{"formula": "Ca2ZrMnO6", "sg": "Fm-3m", "xc": "PET-OMat-S (machine-learned potential)", "remark": "not the ground state", "shear modulus (Hill average) [GPa]": 46.78, "Young's modulus (Hill average) [GPa]": 128.2, "elastic constant C11 [GPa]": 330.1, "elastic constant C12 [GPa]": 81.03, "elastic constant C44 [GPa]": 20.83, "Poisson's ratio (Hill average)": 0.370}
{"formula": "GaB₂P₃", "sg": "P3m1", "xc": "PET-MAD-S 1.6 (machine-learned potential)", "shear modulus (Hill average) [GPa]": 97.13, "Young's modulus (Hill average) [GPa]": 232.0, "elastic constant C11 [GPa]": 247.2, "elastic constant C12 [GPa]": 50.79, "elastic constant C13 [GPa]": 56.62, "elastic constant C33 [GPa]": 324.6}
{"formula": "YRbSSe", "sg": "R3m", "xc": "DFT-PBEsol", "shear modulus (Hill average) [GPa]": 26.42, "Young's modulus (Hill average) [GPa]": 65.72, "elastic constant C11 [GPa]": 82.31, "elastic constant C12 [GPa]": 22.82, "elastic constant C13 [GPa]": 24.64}
{"formula": "CuLi₄NBr₂", "sg": "Immm", "xc": "MACE-MPA-0+D3(BJ) (machine-learned potential)", "shear modulus (Hill average) [GPa]": 18.97, "Young's modulus (Hill average) [GPa]": 48.43, "Poisson's ratio (Hill average)": 0.276, "longitudinal speed of sound in a polycrystal [km/s]": 4.269, "transverse speed of sound in a polycrystal [km/s]": 2.373, "elastic Debye temperature [K]": 310.1}
{"formula": "hafnium germanate (HfGeO₄)", "sg": "Cmmm", "xc": "PET-OMAD-S (machine-learned potential)", "shear modulus (Hill average) [GPa]": 111.0, "Young's modulus (Hill average) [GPa]": 285.3, "Poisson's ratio (Hill average)": 0.285, "longitudinal speed of sound in a polycrystal [km/s]": 6.796, "transverse speed of sound in a polycrystal [km/s]": 3.728, "elastic Debye temperature [K]": 557.8}
{"formula": "AlIn₂ScN₄", "sg": "Amm2", "xc": "PET-OMat-S (machine-learned potential)", "shear modulus (Hill average) [GPa]": 60.00, "Young's modulus (Hill average) [GPa]": 156.7, "Poisson's ratio (Hill average)": 0.306, "longitudinal speed of sound in a polycrystal [km/s]": 6.423, "transverse speed of sound in a polycrystal [km/s]": 3.395, "elastic Debye temperature [K]": 466.0}
{"formula": "Sr4SeTeS2", "sg": "Cmmm", "xc": "PET-OMat-S (machine-learned potential)", "shear modulus (Hill average) [GPa]": 26.56, "Young's modulus (Hill average) [GPa]": 65.37, "highest zone-centre vibration of the computed cell [cm⁻¹]": 190.8, "energy of mixing from Sr4SeTe3 and Sr4SeS3 in the Cmmm structure [meV/atom]": 46.23, "Poisson's ratio (Hill average)": 0.230, "longitudinal speed of sound in a polycrystal [km/s]": 4.294}
{"formula": "SnAl₇Pt₄", "sg": "P4̄3m", "xc": "DFT-PBEsol", "shear modulus (Hill average) [GPa]": 38.58, "Young's modulus (Hill average) [GPa]": 105.8, "highest zone-centre vibration of the computed cell [cm⁻¹]": 316.2, "energy of mixing from PtSn2 and PtAl2 in the Fm-3m structure [meV/atom]": 14.12, "Poisson's ratio (Hill average)": 0.372, "longitudinal speed of sound in a polycrystal [km/s]": 4.714}
{"formula": "Mg₄BaGe₃", "sg": "P4/mmm", "xc": "PET-OMAD-S (machine-learned potential)", "shear modulus (Hill average) [GPa]": 34.35, "Young's modulus (Hill average) [GPa]": 82.60, "elastic constant C11 [GPa]": 93.82, "elastic constant C12 [GPa]": 18.35, "elastic constant C13 [GPa]": 28.02, "elastic constant C33 [GPa]": 80.09}
{"formula": "zinc zirconate (ZnZrO₃)", "sg": "Pnma", "xc": "rigid-ion Morse (force field)", "shear modulus (Hill average) [GPa]": 96.14, "Young's modulus (Hill average) [GPa]": 226.4, "Poisson's ratio (Hill average)": 0.177, "longitudinal speed of sound in a polycrystal [km/s]": 6.447, "transverse speed of sound in a polycrystal [km/s]": 4.038, "elastic Debye temperature [K]": 586.2}
{"formula": "CsCdBiCl6", "sg": "P312", "xc": "DFT-PBEsol", "shear modulus (Hill average) [GPa]": 4.76, "Young's modulus (Hill average) [GPa]": 12.82, "elastic constant C11 [GPa]": 25.86, "elastic constant C12 [GPa]": 15.31, "elastic constant C13 [GPa]": 10.09}
{"formula": "AuK₅O₂Te", "sg": "P4/mmm", "xc": "PET-OMAD-S (machine-learned potential)", "shear modulus (Hill average) [GPa]": 11.23, "Young's modulus (Hill average) [GPa]": 29.03, "elastic constant C11 [GPa]": 43.18, "elastic constant C12 [GPa]": 8.37, "elastic constant C13 [GPa]": 13.34, "elastic constant C33 [GPa]": 56.72}